According to r2SCAN with half a core hole, a random O atom in non-crystalline InGaZnO4 formed by cooling at 3 kelvin per picosecond (defect-free) (remark: such values missed their lab check; a learned potential made the glass) has a 1σ of the O K-edge XANES centroid (N = 32 sites) of 0.35 eV, a centre of gravity of the oxygen K-edge absorption spectrum in the range 528–548 eV (broadened by 1 eV, calibrated to the experimental ZnO peak), mean for the 6 sites with 2 Ga and 1 Zn nearest neighbours of 539.17 eV, a centre of gravity of the oxygen K-edge absorption spectrum in the range 528–548 eV (broadened by 1 eV, calibrated to the experimental ZnO peak), mean for the 3 sites with 1 Ga and 2 Zn nearest neighbours of 539.11 eV, an O K-edge XAS centroid (528–548 eV, 1 eV broadening, calibrated to the measured ZnO peak, averaged over the 3 O sites bonded to 2 In, 1 Ga and 1 Zn) of 538.67 eV, a centre of gravity of the oxygen K-edge absorption spectrum in the range 528–548 eV (broadened by 1 eV, calibrated to the experimental ZnO peak), mean for the 3 sites with 3 In and 1 Ga nearest neighbours of 538.66 eV and an O K-edge XAS centroid (528–548 eV, 1 eV broadening, calibrated to the measured ZnO peak, averaged over the 3 O sites bonded to 1 In, 1 Ga and 1 Zn) of 538.88 eV. According to a collision-limit estimate on r2SCAN-D4//PBE0-D3(BJ) with Lindemann falloff, the gas-phase reaction CH3C(CH3)NCCH → CH3C(CH2)NCCH + H (remark: not checked against measurements) has a log k upper limit (base 10, k in s⁻¹) at 300 °C and 100 Pa N2 of -13.8. At the r2SCAN+rVV10//rev-vdW-DF2 level, a COD overlayer on Cu(111) (0.9 nm² cell, cod: 1,5-cyclooctadiene) (remark: not checked against measurements) shows an integral adsorption energy per adsorbate at 1.1 nm⁻² (negative if bound) of -0.95 eV and an integral adsorption energy per adsorbate at 2.2 nm⁻² (negative if bound) of -0.89 eV. At the PBEsol (partly with r2SCAN force constants) + T-matrix and Boltzmann transport level, an iron substitutional on zinc (FeZn) in wurtzite ZnO (P6_3mc) (charge +1, 5 unpaired electrons, no free-carrier scattering, 1e20 defects/cm³, averaged over directions) (remark: the same calculation in r2SCAN missed its lab check on dopants that give free carriers; the defect's scattering is probably a little low; leaves out scattering by the defect's spin or reorientation) shows a lattice thermal conductivity suppression (1 − κL/κL,0) at 300 K of 7.2 % and an excess thermal resistivity at 300 K of 1.7 m K/kW. At the rev-vdW-DF2 level, Sn_BV_N in an unsupported honeycomb BN monolayer (h-BN) (remark: depends on the cell's size; not checked against measurements) shows an E_bind for neutral pair from neutral constituents (positive if bound) of 5.23 eV. According to optB88-vdW//rev-vdW-DF2, AlCpI2 adsorbed on Al/Rh-terminated RhAl(110) (remark: the same calculation in rev-vdW-DF2 missed its lab check on binding energies; some starts fell apart, so it may be short-lived) has an adsorption Gibbs free energy ΔG_ads(T, p) at T = 200 °C and p = 10 Pa, harmonic approximation of -1.46 eV, an adsorption Gibbs free energy ΔG_ads(T, p) at T = 300 °C and p = 10 Pa, harmonic approximation of -1.15 eV and an adsorption Gibbs free energy ΔG_ads(T, p) at T = 400 °C and p = 10 Pa, harmonic approximation of -0.84 eV. At the RPBE//rev-vdW-DF2 level, orthorhombic Zn16Ti (Cmcm) (remark: not checked against measurements) shows a harmonic formation enthalpy at 298 K of -0.049 eV per atom. At the r2SCAN ΔSCF on r2SCAN+rVV10 geometries level, a surface Zr atom (bonded to 6 O, and to C of the adsorbate; 1.5 Å below the adsorbate-free surface's top heavy atom) beside intact adsorbed HfCp(NMe2)3 on clean m-ZrO2(-111) (coverage 0.75 per nm²) (remark: its lab check passed, but had no case like this; its calibration, in a metal, may not carry over; less sure for a transition metal in a compound) shows a Zr 3d5/2 core-level binding energy (CLBE, from the surface's pre-adsorption vacuum level, aligned to one measured peak) of 186.70 eV.